r²SCAN+rVV10 with HSE06 band edges run on MoSeS/MoxW1−xS2 (x = 0.75) heterobilayer (remark: this method failed a lab check: barrier for holes) finished: ΔEv (Mo0.75W0.25S2 relative to MoSeS) = 0.131 eV
r²SCAN+rVV10 with HSE06 band edges run on Pmn21 AgCu2PS4(010) on I4/mmm Sr3Ti2O7(001) finished: ΔEv (AgCu2PS4 relative to Sr3Ti2O7) = 0.21 eV, ΔEc (AgCu2PS4 relative to Sr3Ti2O7) = -0.75 eV
r²SCAN+rVV10 run on YPt2(110) [Fd-3m] on Ba3W2O9(11-23) [R-3c] (remark: this method failed a lab check: work of separation) finished: work of separation = 1.38 J m-2
a dielectric-dependent hybrid + SOC run on interface of CaSnxGe1−xO3 (x = 0.75) with PbTiO3, strained to SrTiO3 (001) (remark: this method failed a lab check: barrier for electrons) finished: ΔEc (PbTiO3 relative to CaSn0.75Ge0.25O3) = -0.592 eV
r²SCAN+rVV10 with HSE06 band edges run on MoS2(0001) [R3m]/Cu3NbS4(110) [P-43m] heterointerface finished: ΔEv (MoS2 relative to Cu3NbS4) = -0.32 eV, ΔEc (MoS2 relative to Cu3NbS4) = -1.49 eV
r²SCAN+rVV10 run on HfZrO4(110) [P-1] on Au(100) [Fm-3m] (remark: this method missed its lab check) finished: film's out-of-plane static permittivity = 19.7
r²SCAN+rVV10 run on Ir(111) [Fm-3m] on HfO2(111) [Fm-3m] (remark: this method failed a lab check: work of separation) finished: work of separation = 1.43 J m-2
r²SCAN run on RhBi/diamond(111) metal-semiconductor junction finished: interfacial energy per unit area (γ_int) = 3.66 J m-2
r²SCAN run on crystalline Ni3Cu on amorphous Al2O3 with 7 O/nm² between them (remark: a learned potential made the glass) finished: vacuum work function of the separated metal slab = 6.222 eV, work of adhesion Wad for rigid separation = 2.077 J m-2
r²SCAN with HSE06 band edges run on Fe3Si/6H-SiC(0001) metal-semiconductor junction (remark: this method failed its lab check) finished: n-type Schottky barrier height = 0.88 eV, p-type Schottky barrier height = 2.03 eV
r²SCAN run on a-Al2O3/crystalline RhW interface, with 7 interfacial O atoms per nm² (remark: a learned potential made the glass) finished: vacuum work function of the separated metal slab = 5.677 eV, work of adhesion Wad for rigid separation = 1.872 J m-2
r²SCAN with HSE06 band edges run on VNi2/SiGe(001) metal-semiconductor junction (remark: this method failed its lab check) finished: n-type Schottky barrier height = 0.73 eV, p-type Schottky barrier height = 0.30 eV
r²SCAN run on a-Al2O3/crystalline Mg interface (remark: a learned potential made the glass; this method failed its lab check) finished: Φm,eff = 3.284 eV
r²SCAN+rVV10 with HSE06 band edges run on NbAu2(10-10) [P6/mmm] contact to InN(10-10) [P6_3mc] (remark: this method failed a lab check: a barrier's change between two metals on one substrate) finished: n-type Schottky barrier height = -0.80 eV, p-type Schottky barrier height = 1.48 eV
r²SCAN with HSE06's opening run on amorphous SiO2/largely crystalline HfO2 with an oxide layer of 75% Nd and 25% Sr (remark: a learned potential made the glass; 4f levels left out) finished: calculated band gap Eg of the slab = 4.831 eV
r²SCAN+rVV10 with HSE06 band edges run on Pt(001)/HfO2(100) (polar orthorhombic hafnia type) finished: n-type Schottky barrier height = 2.72 eV [observed: Pt on HfO2: Schottky barrier for electrons = 3.3 eV (film, from band gap minus valence band offset, XPS)]